Calculated properties

The etch step *TiF2 + HF(g) → *TiF2-F + H (on 1 O) (HF splitting its H-F bond) on fluorinated anatase TiO2(101), with 5.2 terminal F and 5.2 bridging F per nm² (1.16 nm² cell) was studied in r2SCAN+rVV10 (remark: charges from the smooth valence density), where its net Bader charge on the atoms originating from the gas at the transition state equals 0.00 e and its net Bader charge on the atoms originating from the gas, with the products adsorbed equals 0.11 e.